Calculated properties

| formula | symmetry | functional | remark | result | experiment |
|---|---|---|---|---|---|
| GaSi3O3N3 | P-6m2, hexagonal | HSE06 hybrid DFT | - | calculated bandgap energy 1.90 eV | - |
| Pt6InSb | Fm-3m, cubic | r2SCAN meta-GGA | - | calculated bandgap energy 0.00 eV | - |
| Zr4CN3(01-18) surface | R-3m, rhombohedral | RPBE | - | E_ad of H using RPBE -0.03 eV; ΔE_OH* (RPBE) -1.32 eV; DFT-RPBE adsorption energy of atomic hydrogen minus that of OH 1.29 eV | - |
| ZrTi4WO13 | C2/m, monoclinic | HSE06 hybrid DFT | - | calculated bandgap energy 3.03 eV | - |
| Hf2Pt2SnGe(100) surface | P-4m2, tetragonal | r²SCAN+rVV10 | may be polar | surface formation energy 2.27 J/m2 | - |
| In2O3 | R-3m | G₀W₀@r²SCAN | - | calculated E_g^G₀W₀ 2.60 eV | In2O3 (cubic, Ia-3): band gap 2.8 eV |
| Co3TiTa2Te6 | P31m | r²SCAN+rVV10 | - | mass per unit volume 7.89 g/cm^3; atomisation energy per atom 4.75 eV per atom | - |
| BaCaScGaSnO3 | P4/nmm | r2SCAN meta-GGA | - | mass per unit volume 5.24 g/cm^3; ΔE vs. competing phases 103 meV/atom; atomisation energy per atom 5.27 eV per atom; electronic density of states at the Fermi level N(E_F) 0.07 per eV per atom | - |
| NbV5C3 | C2/m | r2SCAN meta-GGA | - | net magnetization 0.00 μB/atom | - |
| Fe12CN2 | P312, trigonal | r2SCAN meta-GGA | - | heat of formation 0.05 eV per atom | - |
| Ca5MgMn11BeP12 | P1, triclinic | r2SCAN meta-GGA | - | mass per unit volume 3.55 g/cm^3; ΔE vs. competing phases 17 meV/atom; atomisation energy per atom 3.98 eV per atom | - |
| La3BiO2S4 | P21/m, monoclinic | r²SCAN+rVV10 | - | cell volume per atom 23.8 Å3/atom | - |
| Co8Al7 | P-3m1 | r2SCAN meta-GGA | - | shear modulus 130 GPa; Young's modulus (Y) 318 GPa | - |
| GaTeBr | Pnnm, orthorhombic | r²SCAN+rVV10 | - | incompressibility 21 GPa | - |
| Tl2O | Immm | r2SCAN meta-GGA | - | mass per unit volume 8.48 g/cm^3; ΔE vs. competing phases 164 meV/atom; atomisation energy per atom 2.82 eV per atom | Tl2O (R-3m): density 10.45 g/cm³, cohesive energy 2.69 eV per atom (heats of formation) |
| CaPd4Al | Cmmm, orthorhombic | r2SCAN meta-GGA | - | net magnetization 0.00 μB/atom | - |